{"compound": "tantalum vanadium oxide TaVO5", "space_group": "P2_1/m", "system": "(010) slab, 9.3 Å thick film", "method": "GGA-PBE", "surface formation energy [J/m2]": 0.63}
{"compound": "ferroelectric orthorhombic ZrO2(100) slab", "system": "5.3 Å thick film", "method": "GGA-PBEsol", "remark": "doubtful: a label or description may not fit the structure that was computed", "surface formation energy [J/m2]": 1.29, "experiment": "ZrO2 (amorphous): mean surface energy 0.5 J/m² (surface in air, drop solution calorimetry)"}